formula & space group & theory & result \\
\hline
Pt2Fe2NiSi2 & Cm & HSE06 & density of states within about 0.4 eV of the Fermi level 0.234 states/eV per atom; spin polarisation near the Fermi level 9.13 %; largest spin moment on one atom 3.253 μB \\
C$_2$N$_6$Nb$_3$Ti$_5$ & Pm & GGA-PBEsol & density of states within about 0.4 eV of the Fermi level 0.390 states/eV per atom \\